HSE06//r²SCAN+rVV10 gives the reaction OH(surface) + 1/2 F2(g) → F(surface) + 1/2 O2(g) + 1/2 H2(g) on α-quartz SiO2(0001) with 9.7 geminal silanols per nm², after replacing 6.3 OH per nm² by F (1.44 nm² cell) (remark: not checked against measurements) an average ΔE of reaction over the coverage range from zero to the present coverage of -0.51 eV. DFT (PBEsol) predicts that the perovskite polymorph of PbTiO3 ((001) film at +3% biaxial strain, space group Pmc21, pseudocubic axes a ≤ b) (remark: not checked against measurements; functionals give different space groups) has a length of lattice vector a of 4.110 Å, a unit-cell dimension b of 4.110 Å, a cell parameter along the c axis of 3.797 Å, a volume per f.u. of 64.16 Å^3 and a ⟨B–X–B⟩ angle (B = octahedral cation, X = bridging anion) of 163.6 degrees. r²SCAN+rVV10 gives an adsorbed O atom on an isolated MoS2 monolayer (2H polytype) with both in-plane lattice constants expanded by 2% a charge state with the lowest formation energy at midgap EF of 0.00 e. transition-state theory on optB88-vdW//r²SCAN+rVV10 predicts that the reaction Ru(EtCp)2 → C14H17Ru* + H* (by C-H scission; Ru(EtCp)2 = bis(ethylcyclopentadienyl)ruthenium) at a full inhibitor layer of HCOOH (bound by HCOOH → CHO2* + ½ H2; 7.6 per nm²), less one molecule per cell, on bare Ru(0001) (1.57 nm² cell, gas at 10 Pa) (remark: not checked against measurements; an unconfirmed saddle; assumes that the H is carried off; with estimated vibrations) has a log10 of the net rate per site in s⁻¹ at 150 °C, for this reaction in the absence of competing ones of -7.1, a log10 of the net rate per site in s⁻¹ at 250 °C, for this reaction in the absence of competing ones of -6.1 and a log10 of the net rate per site in s⁻¹ at 350 °C, for this reaction in the absence of competing ones of -5.4. RPBE//r²SCAN+rVV10 predicts that the etch step *Al + *NH2 + HF(g) → *Al-F + NH3(g) (HF turning NH2 into NH3) on AlN(10-10), with one NH2 on each top Al and one H on each top N (0.93 nm² cell) (remark: not checked against measurements; a higher saddle may lie on the way; the saddle covers only a later part of the step; the saddle covers only part of the step) has a reverse activation barrier with respect to the adsorbed final state of 1.48 eV. r²SCAN + T-matrix and Boltzmann transport gives a Ge_In center in zincblende InAs (net charge +1 per defect, number density 1 x 10^20/cm^3, scattering by free charge carriers excluded) (remark: this method missed its lab check on dopants that give free carriers; the host's gap nearly or wholly closes in this functional) a κ_lat at room temperature with the defects modeled as pure mass disorder of 22.1 W/(m·K). r²SCAN+rVV10 predicts that the reaction Si-CH3 + H2O → Si-OH + CH4 of one molecule with one Si-CH3 bond in amorphous organosilicate dielectric (SiCOH) containing one -CH3 group per silicon atom (simulated as Si22C22O33H66) (single site chosen for a low-energy transition state: bond length 1.85 Å, Si under attack with 2 O and 2 C neighbors, departing C with 3 H and 1 Si neighbors and angles to the bond of 111°, 111° and 113°) (remark: not checked against measurements; the glass is a bond-switching model) has an E(pre-reaction complex) − E(empty glass) − E(free molecule) of -0.47 eV. r²SCAN molecular dynamics predicts that one impact of a neutral 25 eV Ne atom on HfO2(-111) (monoclinic, clean surface) (incident along the normal, aimed at a point 0.1 Å from the highest Hf atom, on a line that passes 1.69 Å from O at the top and 0.10 Å from Hf 0.9 Å below the top, slab at 0 K, depths below the host's highest atom, negative above it) (remark: one trajectory, not a mean) has a potential energy change at 27.3 fs of 1.48 eV, a potential energy change at 32.5 fs of 1.69 eV, a potential energy change at 37.7 fs of 2.27 eV, a potential energy change at 80.3 fs of 5.52 eV and a potential energy change at 122.3 fs of 6.09 eV.